{"compound": "CaY", "space_group": "R-3m", "method": "r2SCAN meta-GGA", "calculated E_gap [eV]": 0.00}
{"compound": "MgAl2Se2S2", "space_group": "R-3m", "method": "HSE06 hybrid DFT", "calculated E_gap [eV]": 3.30}
{"compound": "Sr3Ga2As4", "space_group": "C2/c", "method": "r2SCAN meta-GGA", "calculated E_gap [eV]": 1.10}
{"compound": "NaSr7Cu8O16", "space_group": "I4/mmm", "method": "r2SCAN+U", "calculated E_gap [eV]": 0.00}
{"compound": "Cu2HgSnTe2Se2", "space_group": "C2", "method": "HSEsol", "calculated E_gap [eV]": 0.39}
{"compound": "Er2Ir2In", "space_group": "Immm", "method": "r2SCAN meta-GGA", "remark": "4f levels left out", "calculated E_gap [eV]": 0.00}
{"compound": "AgHg2BS4", "space_group": "Pmn21", "method": "an optimally tuned hybrid with spin-orbit coupling", "calculated E_gap [eV]": 1.75}
{"compound": "Hf3Ni3Zn2", "space_group": "P63/mcm", "method": "r2SCAN meta-GGA", "calculated E_gap [eV]": 0.00}
{"compound": "alpha-Hf2O(PO4)2", "space_group": "C2/m", "method": "HSE06 hybrid DFT", "calculated E_gap [eV]": 6.78}
{"compound": "CuPS", "space_group": "Pnma", "method": "HSE06 hybrid DFT", "calculated E_gap [eV]": 0.53}
{"compound": "CdGa4Sb4S", "space_group": "R3m", "method": "HSE06+D3", "calculated E_gap [eV]": 0.87}
{"compound": "Ag2HgSiSe3S", "space_group": "P1", "method": "HSE06 hybrid DFT", "calculated E_gap [eV]": 1.69}
{"compound": "SrMg2As2", "space_group": "P-3m1", "method": "HSE06 hybrid DFT", "calculated E_gap [eV]": 1.95}
{"compound": "CaFe2B6", "space_group": "Immm", "method": "r2SCAN meta-GGA", "calculated E_gap [eV]": 0.00}
{"compound": "Y3Ag2Al3", "space_group": "Cmcm", "method": "r2SCAN meta-GGA", "calculated E_gap [eV]": 0.00}
{"compound": "Mg4CdTe5", "space_group": "P3m1", "method": "HSE06 hybrid DFT", "calculated E_gap [eV]": 2.44}
{"compound": "ordered ZnSe0.5S0.5", "space_group": "P-4m2", "system": "start: r²SCAN", "method": "GW (G₀W₀@r2SCAN)", "calculated E_gap [eV]": 3.14}
{"compound": "CaLa2SnO6", "space_group": "R-3", "method": "HSE06 hybrid DFT", "calculated E_gap [eV]": 5.79}
{"compound": "InGeTe3", "space_group": "R-3", "method": "HSE06+D3", "calculated E_gap [eV]": 0.94}
{"compound": "Cs2AuBr5", "space_group": "I4mm", "method": "HSE06 hybrid DFT", "calculated E_gap [eV]": 1.52}
{"compound": "Zn3In2Te6", "space_group": "R3", "method": "HSE06 hybrid DFT", "calculated E_gap [eV]": 1.56}
{"compound": "Sr8Pt7TiTe8O48", "space_group": "P312", "method": "G0W0 with spin-orbit coupling", "calculated E_gap [eV]": 4.47}
{"compound": "1T-NbTe2", "space_group": "P-3m1", "method": "vdW-DF3-opt2", "calculated E_gap [eV]": 0.00, "experimental value": "NbTe2 (C2/m): band gap 0 eV (a metal, no gap)"}
{"compound": "Zr3Al3N", "space_group": "Fd-3m", "method": "HSE06 hybrid DFT", "calculated E_gap [eV]": 0.00}